Calculated properties

| Compound | System | Functional | Remark | Result |
|---|---|---|---|---|
| gaseous FeCl2(CO)2⁻ | quartet, anion of: dicarbonyldichloroiron | ωB97M-V//ωB97X-D3(BJ) | - | change in electronic energy from quartet to doublet 0.47 eV |
| tetragonal (P42/nmc) HfO2 with Nb on 6.25% of the cation sites and N on 3.12% of the anion sites | stress-free, one quasi-random Hf30Nb2O62N2 cell | HSE06 on r2SCAN+rVV10 geometries | not checked against measurements | shift of the highest occupied level from its position in the polar Pca2_1 phase, using anion alignment -0.10 eV; conduction band minimum relative to that of the polar Pca21 phase (aligned at the anions) 0.20 eV |
| beta-N₄Si₃ | Ge at the Si position paired with P at the Si position (Ge_Si–P_Si), charge +1, C1 symmetry, atom: the defect's P, with 4 N as neighbours | r²SCAN | - | maximum eigenvalue of the atom's 3×3 on-site Hessian block (all other atoms frozen) 48.3 eV/Å²; middle eigenvalue of the on-site force-constant matrix with all other atoms held fixed 45.3 eV/Å²; on-site force constant along the softest direction (all other atoms fixed) 42.0 eV/Å² |
| a-InGaZnO₄:O_i | site giving a peroxo group in the 0 state, bound through one O to two In at 2.16 and 2.40 Å and through the other to Ga at 1.86 Å and In at 2.24 Å | HSE06 (relaxed in HSE06) | a learned potential made the glass; not checked against measurements, and a related check on crystals missed; one site in one model | U_eff -0.53 eV |
| amorphous indium gallium zinc oxide with an atomic ratio of In:Ga:Zn = 2:3:1 | O atom (bonded to 3 In and 1 Ga; 2.89 Å from the defect) at interstitial H (charge +1; as a hydroxyl; nearest metals Ga at 2.4 Å, Ga at 2.7 Å, In at 2.7 Å, Zn at 2.8 Å and Ga at 2.9 Å) | r²SCAN | such values missed their lab check; a learned potential made the glass | ¹⁷O quadrupolar coupling constant C_Q -3.42 MHz; EFG asymmetry parameter η 0.56 |
| wurtzite Al₀.₇₅Sc₀.₂₅N doped with Si (6.25% of cation sites), charge-compensated by cation vacancies (2.08% of cation sites) | single-domain (0001) epitaxial film, -1% biaxial strain, alloy modeled by one Al₃₂Sc₁₂Si₃N₄₈ SQS | PBEsol | the same calculation in r2SCAN+rVV10 missed its lab check | out-of-plane d33,f of a substrate-clamped film 8.50 pm/V |
| acid dissociation [Au(OH)(H₂O)₃]²⁺ ⇌ [Au(OH)₂(H₂O)₂]⁺ + H⁺ in water | - | r2SCAN-D4/SMD//B3LYP-D4 with no outer waters and a literature proton hydration energy | the same calculation in ωB97M-V/SMD missed its lab check; the method's mean absolute error on like measurements is 4.0 log units | −log K_a at 25 °C -11.6 |
| amorphous indium gallium zinc oxide with an atomic ratio of In:Ga:Zn = 1:3:6 | Zn atom (bonded to 5 O; 3.47 Å from the defect) at interstitial H (charge -1; as H on metal; nearest metals Zn at 1.7 Å, Zn at 1.7 Å, Ga at 2.6 Å, Zn at 2.7 Å and Ga at 3.0 Å) | LAK on r2SCAN geometries | such values missed their lab check; a learned potential made the glass; usually not the lowest form at this charge | zinc-67 quadrupolar coupling C_Q -19.9 MHz |
| a free-standing (110) film of 7 cation layers cut from zinc blende (F-43m) GaN | indexed on a 4.5 × 4.5 × 4.5 Å cell, bare | one-shot HSE06 on r2SCAN+rVV10 orbitals and geometries | this method missed its lab check; the k-mesh can miss a band edge | E_vac − E_VBM(bulk) averaged over both surfaces 6.72 eV |
| gas-phase reaction SiBr4 → SiBr3 + Br | - | a collision-limit estimate on CCSD(T)//PBE0-D3(BJ) | not checked against measurements | common logarithm of an upper bound on the high-pressure-limit rate constant in s⁻¹ at 200 °C -22.7; common logarithm of an upper bound on the high-pressure-limit rate constant in s⁻¹ at 300 °C -15.6; common logarithm of an upper bound on the high-pressure-limit rate constant in s⁻¹ at 400 °C -10.7 |
| gaseous GeMe2(NMe2)2 | - | PBE0-D3(BJ) | - | interatomic distance between the central germanium atom and the carbon atom of the ligand 1.948 Å; interatomic distance between the central germanium atom and the nitrogen atom of the ligand 1.839 Å; intrinsic atomic orbital (IAO) charge of the central Ge atom 1.19 e; net Bader charge on the Ge center 1.90 e |
| HfO₂ in the polar orthorhombic Pca2_1 phase | biaxially strained (+2%) (111) film, monodomain state, direction 1 the long axis and direction 3 the polar axis, with P measured from fluorite | LDA | not checked against measurements | out-of-plane d33,f of a substrate-clamped film -0.60 pm/V |
| CNC(CH₃)NC* dissociation to CNC(CH₂)NC* + H* at the (111) surface of rhodium | - | r2SCAN+rVV10//rev-vdW-DF2 | the same calculation in rev-vdW-DF2 missed its lab check; the slab's lower magnetic state isn't used | energy barrier for the surface reaction from the adsorbed initial state 1.51 eV |
| reaction Ni(CO)4* → Ni(CO)3* + CO* on Al/Ni-terminated NiAl(110) precovered with 2.1 C2H5 per nm² | A = 0.94 nm² | optB88-vdW//rev-vdW-DF2 | the same calculation in rev-vdW-DF2 missed its lab check on clean surfaces' barriers; an adsorbed state may be short-lived; no saddle was found on the path | peak energy of the proposed reaction pathway with respect to the adsorbed reactant 0.09 eV |
| ionizing collision of an electron with a free ZrF(OH)₂ molecule producing Zr(OH)₂ + F⁺ + 2e | - | ωB97M-V//ωB97X-D3(BJ) | not checked against measurements; a ground state's spin is unsure | thermochemical threshold at 0 K 24.43 eV |
| hydroxylated β-Ga2O3(010), with 5.8 terminal OH and 5.8 bridging OH per nm² | reaction O-H* + GaMe3 → O-GaMe2* + CH4 (first ligand exchange), 1.37 nm² cell | ωB97M-V//r2SCAN+rVV10 | not checked against measurements | adsorption energy prior to reaction, negative for binding -1.08 eV; reaction energy with both reactants and products at infinite separation -2.02 eV; energy of reaction from isolated reactants to adsorbed products, before any product desorbs -2.23 eV; desorption energy of the volatile product 0.22 eV |